First-principles data

According to PBE, SnSi7C8 (R3m) has a CBM effective mass of 0.44 m_e.